Computed values

PBEsol at r2SCAN's lattice gives a pair made of Y replacing Hf and C replacing O in m-HfO₂ (C1-symmetric defect at the 3-fold O site, q = +3) a mean separation of the defect's carbon atom from 2 neighbouring oxygen atoms of 1.293 Å. RPBE at r2SCAN's lattice predicts that Be on Ga's site next to C on O's site in β-Ga2O3 (C2/m) (charge +3, at a 6-fold site of Ga and a 4-fold site of O, C1 but nearly Cs symmetry) has a mean separation of the defect's carbon atom from 2 neighbouring oxygen atoms of 1.295 Å and a length of the shortest Be–O bond at the defect center of 1.567 Å. RPBE at r2SCAN's lattice predicts that a pair made of C replacing O and C replacing O in c-In₂O₃ (q = +4, point group C1) (remark: further local modes may be missing) has a ⟨d(C–O)⟩ over 2 O neighbours of the defect C closest to O of 1.346 Å and a C-C bond distance at the defect site of 1.387 Å. PBEsol at r2SCAN's lattice predicts that C on O's site next to C on Si's site in α-quartz SiO2 (P3221) (charge +2, C1 symmetry) has a ⟨d(C–O)⟩ over 2 O neighbors of one of the defect's two C atoms of 1.262 Å and a length of the shortest C–O bond at the defect center of 1.257 Å. r2SCAN gives C on O's site in monoclinic ZrO2 (P21/c) (charge +3, at a 3-fold site of O, C1 symmetry) a mean separation of the defect's carbon atom from 2 neighbouring oxygen atoms of 1.391 Å and a total spin moment m_spin of 1 μ_B.